DFT results

When Ba2YAlTe5 [Cmc21] is calculated with r²SCAN+rVV10 shifted to the HSE06 gap, the refractive index n (λ → ∞) is 2.63, the high-frequency relative permittivity is 6.89, the refractive index n (λ = 589 nm) is 2.93, the birefringence in the long-wavelength limit is 0.065, the Δn(589 nm) is 0.159 and the lowest photon energy with direct absorption coefficient α_dir ≥ 1 μm⁻¹ is 1.98 eV.
When C22H26O4 [P-1] is calculated with r²SCAN+rVV10 shifted to the HSE06 gap, the refractive index n (λ → ∞) is 1.78, the high-frequency relative permittivity is 3.17, the refractive index n (λ = 589 nm) is 1.86, the birefringence in the long-wavelength limit is 0.509, the Δn(589 nm) is 0.658 and the lowest photon energy with direct absorption coefficient α_dir ≥ 1 μm⁻¹ is 3.60 eV.